Simulation summary

silicon (100) surface in the 2×1 reconstruction with one hydrogen atom at each end of every dimer, etch step (*O)2(*SiH)SiH + HCl(g) → (*O)(*SiH)SiHCl + *OH (HCl breaking the Si-O back bond; O inserted in two of its back bonds), computational cell spanning 1.18 nm² in the surface plane
functional: transition-state theory on r²SCAN+rVV10
remark: this method missed its lab check on barriers
log10 of the reaction rate per free site in s⁻¹ from the gas phase at 1 Torr and 25 °C: -3.8
log10 of the reaction rate per free site in s⁻¹ from the gas phase at 1 Torr and 250 °C: -1.2
log10 of the reaction rate per free site in s⁻¹ from the gas phase at 1 Torr and 600 °C: 0.3
log10(k/s⁻¹) for barrier crossing from the adsorbed state at 25 °C: 1.5
log10(k/s⁻¹) for barrier crossing from the adsorbed state at 250 °C: 5.8
log10(k/s⁻¹) for barrier crossing from the adsorbed state at 600 °C: 8.1